## Rb$_2$AgSbO$_4$(100) surface (space group P4/mmm)
r2SCAN meta-GGA results
IP: 3.75 eV

## Co$_2$NiGe$_3$ (space group Pnma)
r2SCAN meta-GGA results
bulk modulus K: 151 GPa

## eulytine (Bi$_4$Si$_3$O$_{12}$)
r2SCAN meta-GGA results
volumetric mass density: 6.74 g/cc
energy relative to competing phases: -24 meV/atom
cohesive energy: 5.19 eV/atom
experiment: density 6750 kg/m³, or 6.75 g/cm³ (eulytite)

## Ca3Al2Hf2SiO12 (space group I41/acd)
PBEsol, at the ground state's structure results
estimated E$_C$ − E_5d(Ce³⁺): 0.77 eV

## V$_2$Pd$_2$N (space group R$\bar{3}$m)
r2SCAN meta-GGA results
volumetric mass density: 8.86 g/cc
energy relative to competing phases: 49 meV/atom
cohesive energy: 5.15 eV/atom
electronic density of states at the Fermi level N(E$_F$): 0.91 per eV per atom

## Ni$_9$O$_{14}$ (space group P$\bar{1}$)
r2SCAN+U results
volumetric mass density: 5.89 g/cc
energy relative to competing phases: 78 meV/atom

## ZrSb (space group Cmcm), (112) surface
r2SCAN meta-GGA results
electron work function: 3.94 eV

## ordered Hg$_{0.5}$Zn$_{0.5}$Cl$_2$ (space group I222)
HSE06 hybrid DFT results
calculated band gap: 3.63 eV

## ZnAlSbTe (space group Cc)
r2SCAN+rVV10 results
volume per atom: 28.7 Å^3/atom

## NaLiCa$_2$Lu$_2$Si$_2$O$_8$F$_4$ (space group I4$_1$/acd)
r2SCAN meta-GGA results
energy relative to competing phases: 40 meV/atom

## NiCu2Au5 (space group P4/mmm), (104) surface
r2SCAN meta-GGA results
surface energy: 1.09 J/m²

## BaTa12S8 (space group C2)
r2SCAN meta-GGA results
bulk modulus K: 74 GPa

## BaSc$_2$Te$_4$ (space group Pnma), elements: metals
r2SCAN meta-GGA results
lowest E$_f$ (antisite pair): 2.70 eV

## CdPd$_2$Te$_6$ (space group R$\bar{3}$)
r2SCAN+rVV10 results
magnetic moment: 0.00 μB per atom

## Ca$_2$Zr$_5$O$_{12}$ (space group P$\bar{1}$)
r2SCAN meta-GGA results
volumetric mass density: 5.03 g/cc
energy relative to competing phases: 23 meV/atom
cohesive energy: 7.14 eV/atom

## orthorhombic SiS$_2$
r2SCAN+rVV10 results
hole effective mass in the lightest direction: 1.19 m_0
maximum eigenvalue of the hole effective-mass tensor: 7.90 m_0
magnitude of the exchange splitting of the valence band edge: 0.00 eV
vertical energy spacing from the valence band edge to the next band below: 0.98 eV